crystal; space group; functional; result
AtCa₂Sb; R3̄m; r²SCAN+rVV10; "electron density of states mass 1.1 m_e; effective density of conduction states at 300 K 2.8e+19 per cm³; distance to the next conduction band 0.87 eV; hole mass 1.2 m_e; hole density of states mass 1.7 m_e; effective density of valence states at 300 K 5.8e+19 per cm³"
O₄RuSb; P2/c; r2SCAN; "electron density of states mass 4.1 m_e; effective density of conduction states at 300 K 2.1e+20 per cm³; distance to the next conduction band of its spin 0.06 eV; hole mass 2.2 m_e; hole density of states mass 3.5 m_e; effective density of valence states at 300 K 1.6e+20 per cm³"
F₄O₂Rb₂Re; Cmc2₁; r2SCAN; "electron density of states mass 17 m_e; effective density of conduction states at 300 K 1.7e+21 per cm³; distance to the next conduction band of its spin 0.39 eV; hole density of states mass 29 m_e; effective density of valence states at 300 K 4e+21 per cm³; distance to the next valence band of its spin 2.88 eV"
K₂LiO₁₂Pu₃; R3̄m; r2SCAN; "electron density of states mass 3.5 m_e; effective density of conduction states at 300 K 1.6e+20 per cm³; distance to the next conduction band of its spin 0.25 eV; distance to the conduction bottom of the other spin 0.08 eV; hole mass 5.3 m_e; hole density of states mass 4.0 m_e"
Ac2Mn2O3Se2; I4/mmm; r2SCAN; "electron density of states mass 1.2 m_e; effective density of conduction states at 300 K 3.4e+19 per cm³; distance to the next conduction band of its spin 0.00 eV; hole mass 2.6 m_e; hole density of states mass 6.5 m_e; effective density of valence states at 300 K 4.2e+20 per cm³"
CsNaHfSe3; Cmcm; r²SCAN+rVV10; "electron density of states mass 1.3 m_e; effective density of conduction states at 300 K 3.9e+19 per cm³; distance to the next conduction band 0.92 eV; hole mass 1.1 m_e; hole density of states mass 2.7 m_e; effective density of valence states at 300 K 1.1e+20 per cm³"
Zn3InGaO6; Cm; r2SCAN; "electron density of states mass 0.23 m_e; effective density of conduction states at 300 K 2.7e+18 per cm³; distance to the next conduction band 1.43 eV; hole mass 8.7 m_e; hole density of states mass 9.4 m_e; effective density of valence states at 300 K 7.3e+20 per cm³"
BeBr₄Cd; P4̄2c; r²SCAN+rVV10; "electron density of states mass 0.33 m_e; effective density of conduction states at 300 K 4.7e+18 per cm³; distance to the next conduction band 1.54 eV; hole mass 3.8 m_e; hole density of states mass 5.6 m_e; effective density of valence states at 300 K 3.3e+20 per cm³"
La2CuO4; Cmce; r2SCAN; "electron density of states mass 3.8 m_e; effective density of conduction states at 300 K 1.9e+20 per cm³; distance to the next conduction band of its spin 2.55 eV; hole mass 1.0 m_e; hole density of states mass 3.1 m_e; effective density of valence states at 300 K 1.4e+20 per cm³"
DyCuOSe; P4/nmm; r2SCAN; "electron density of states mass 0.27 m_e; effective density of conduction states at 300 K 3.5e+18 per cm³; distance to the next conduction band 0.56 eV; hole mass 0.83 m_e; hole density of states mass 2.5 m_e; effective density of valence states at 300 K 9.7e+19 per cm³"
ClCsO₂₄Se₈V₄; I4; r²SCAN+U; "electron density of states mass 4.6 m_e; effective density of conduction states at 300 K 2.5e+20 per cm³; distance to the next conduction band of its spin 0.00 eV; distance to the conduction bottom of the other spin 0.59 eV; hole mass 26 m_e; hole density of states mass 7.2 m_e"
Nb₂O₁₅P₄; P1̄; r2SCAN; "electron density of states mass 5.6 m_e; effective density of conduction states at 300 K 3.3e+20 per cm³; distance to the next conduction band 0.05 eV; hole mass 6.0 m_e; hole density of states mass 6.0 m_e; effective density of valence states at 300 K 3.7e+20 per cm³"
CaCu₂La₂O₆; I4/mmm; r2SCAN; "electron density of states mass 4.0 m_e; effective density of conduction states at 300 K 2e+20 per cm³; distance to the next conduction band of its spin 0.00 eV; hole mass 0.55 m_e; hole density of states mass 3.1 m_e; effective density of valence states at 300 K 1.4e+20 per cm³"
B₂Ca₂O₆Zn; C2/m; r2SCAN; "electron density of states mass 0.50 m_e; effective density of conduction states at 300 K 8.8e+18 per cm³; distance to the next conduction band 0.15 eV; hole mass 1.6 m_e; hole density of states mass 4.5 m_e; effective density of valence states at 300 K 2.4e+20 per cm³"
Cl₆Na₃Sn; R3; r²SCAN+rVV10; "electron density of states mass 5.6 m_e; effective density of conduction states at 300 K 3.3e+20 per cm³; distance to the next conduction band of its spin 3.60 eV; hole mass 30 m_e; hole density of states mass 19 m_e; effective density of valence states at 300 K 2.2e+21 per cm³"
BaS₄SiZn; Fdd2; r²SCAN+rVV10; "electron density of states mass 0.91 m_e; effective density of conduction states at 300 K 2.2e+19 per cm³; distance to the next conduction band 0.34 eV; hole mass 1.5 m_e; hole density of states mass 3.7 m_e; effective density of valence states at 300 K 1.8e+20 per cm³"
F₆GdLiRb₂; Fm3̄m; r2SCAN; "electron density of states mass 36 m_e; effective density of conduction states at 300 K 5.3e+21 per cm³; distance to the next conduction band of its spin 0.15 eV; distance to the conduction bottom of the other spin 0.91 eV; hole mass 8.8 m_e; hole density of states mass 21 m_e"
GdCmV₂O₈; I4̄m2; r2SCAN; "electron density of states mass 0.88 m_e; effective density of conduction states at 300 K 2.1e+19 per cm³; distance to the next conduction band of its spin 0.58 eV; distance to the conduction bottom of the other spin 0.04 eV; hole mass 12 m_e; hole density of states mass 11 m_e"
BaAl2Te4; I422; r²SCAN+rVV10; "electron density of states mass 0.32 m_e; effective density of conduction states at 300 K 4.5e+18 per cm³; distance to the next conduction band 1.25 eV; hole mass 0.70 m_e; hole density of states mass 1.0 m_e; effective density of valence states at 300 K 2.6e+19 per cm³"
O₃PtRa; P6₃mc; r2SCAN; "electron density of states mass 6.2 m_e; effective density of conduction states at 300 K 3.9e+20 per cm³; distance to the next conduction band 0.00 eV; hole mass 3.2 m_e; hole density of states mass 12 m_e; effective density of valence states at 300 K 1e+21 per cm³"
Br₈CrKSn₂; P1̄; r²SCAN+U+rVV10; "electron density of states mass 3.4 m_e; effective density of conduction states at 300 K 1.6e+20 per cm³; distance to the next conduction band of its spin 0.06 eV; distance to the conduction bottom of the other spin 1.20 eV; hole mass 2.7 m_e; hole density of states mass 3.6 m_e"
C₁₄H₆CoKN₂O₈; I4₁/a; r²SCAN+rVV10; "electron density of states mass 20 m_e; effective density of conduction states at 300 K 2.2e+21 per cm³; distance to the next conduction band 0.00 eV; hole density of states mass 22 m_e; effective density of valence states at 300 K 2.5e+21 per cm³; distance to the next valence band 0.00 eV"
GeIn₂O₆Zn; R3; r2SCAN; "electron density of states mass 0.22 m_e; effective density of conduction states at 300 K 2.5e+18 per cm³; distance to the next conduction band 3.66 eV; hole mass 2.9 m_e; hole density of states mass 5.9 m_e; effective density of valence states at 300 K 3.6e+20 per cm³"
C8H16Ba2O14; P-1; r²SCAN+rVV10; "electron density of states mass 10 m_e; effective density of conduction states at 300 K 8.1e+20 per cm³; distance to the next conduction band 0.30 eV; hole mass 4.9 m_e; hole density of states mass 6.3 m_e; effective density of valence states at 300 K 3.9e+20 per cm³"
Br₅CdK₂Na; Cmc2₁; r²SCAN+rVV10; "electron density of states mass 0.42 m_e; effective density of conduction states at 300 K 6.9e+18 per cm³; distance to the next conduction band 0.71 eV; hole mass 6.7 m_e; hole density of states mass 7.5 m_e; effective density of valence states at 300 K 5.1e+20 per cm³"
As₂Cs₂InLi; Ibam; r²SCAN+rVV10; "electron density of states mass 0.68 m_e; effective density of conduction states at 300 K 1.4e+19 per cm³; distance to the next conduction band 0.17 eV; hole mass 0.82 m_e; hole density of states mass 1.0 m_e; effective density of valence states at 300 K 2.5e+19 per cm³"
Na3Sc2AlO6; C2/m; r2SCAN; "electron density of states mass 3.2 m_e; effective density of conduction states at 300 K 1.4e+20 per cm³; distance to the next conduction band 0.25 eV; hole mass 2.5 m_e; hole density of states mass 6.7 m_e; effective density of valence states at 300 K 4.4e+20 per cm³"
Cs2Te5; Cmcm; r²SCAN+rVV10; "electron density of states mass 0.99 m_e; effective density of conduction states at 300 K 2.5e+19 per cm³; distance to the next conduction band 0.32 eV; hole mass 0.47 m_e; hole density of states mass 0.55 m_e; effective density of valence states at 300 K 1e+19 per cm³"
AgF₆IrPd; P4₂nm; r2SCAN; "electron density of states mass 15 m_e; effective density of conduction states at 300 K 1.4e+21 per cm³; distance to the next conduction band of its spin 0.00 eV; hole mass 9.2 m_e; hole density of states mass 6.8 m_e; effective density of valence states at 300 K 4.4e+20 per cm³"
Ca₂HfS₅Zn; Cmc2₁; r2SCAN; "electron density of states mass 0.97 m_e; effective density of conduction states at 300 K 2.4e+19 per cm³; distance to the next conduction band 0.20 eV; hole mass 0.64 m_e; hole density of states mass 0.72 m_e; effective density of valence states at 300 K 1.5e+19 per cm³"
Cs₃HoSc₂Te₆; C2/m; r²SCAN+rVV10; "electron density of states mass 1.5 m_e; effective density of conduction states at 300 K 4.4e+19 per cm³; distance to the next conduction band 0.17 eV; hole mass 0.48 m_e; hole density of states mass 0.99 m_e; effective density of valence states at 300 K 2.5e+19 per cm³"
CaNpO₆Zr; P3̄1c; r2SCAN; "electron density of states mass 20 m_e; effective density of conduction states at 300 K 2.2e+21 per cm³; distance to the next conduction band of its spin 0.00 eV; distance to the conduction bottom of the other spin 0.06 eV; hole density of states mass 29 m_e; effective density of valence states at 300 K 3.9e+21 per cm³"